Computed values

[r2SCAN + one-dimensional multiphonon theory with HSE06 coupling] 3C-silicon carbide (F-43m), substitutional Cr on the Si site (Cr_Si), overall spin moment 1 μB when the defect charge is +1, 2 μB when it is 0 (remark: other routes probably dominate; such values missed their lab check badly, and real capture can be far faster): direct nonradiative multiphonon hole capture cross section at room temperature, initial charge state 0 = 1.9e-22 cm²